DFT results

Within r²SCAN+U, Bi₃FeO₆ (Cmc2₁, no. 36) is found to have a calculated least direct gap of 2.55 eV.
Ba2VSi2O8 (P4bm) was studied in r²SCAN+U (remark: the magnetic order is undecided), where its magnetic moment equals 0.00 μB per atom.
M'-fergusonite ErTaO₄ was studied in r²SCAN, where its density equals 9.53 g/cm³ and its energy above competing phases equals -69 meV/atom.
Within r²SCAN, NbMoC (Fdd2, no. 43) is found to have a density of 8.46 g/cm³, an energy above competing phases of 85 meV/atom, a cohesive energy of 6.92 eV/atom and a states at Fermi level of 0.46 per eV per atom.
CaMg₂(PO₄)₂ (P3̄, no. 147) was studied in r²SCAN, where its bulk modulus equals 90 GPa.
GeSeS (I212121) was studied in G0W0 with the Bethe-Salpeter equation (from r²SCAN) (remark: estimated for the indirect exciton, with the direct one at 3.20 eV), where its calculated optical gap by G0W0 and the Bethe-Salpeter equation equals 3.05 eV.
Within r²SCAN+U, Ca₂CrO₄ (Pna2₁, no. 33) (remark: not an altermagnet) is found to have a spin polarisation of a current along its best direction of 0.00 %, a largest altermagnetic splitting of 0.00 eV and a mean altermagnetic splitting of 0.000 eV.
BaZnO₂ (P3₁21, no. 152) was studied in the RPA on the bulk modulus (on r²SCAN's orbitals), where its bulk modulus by the RPA equals 97.5 GPa.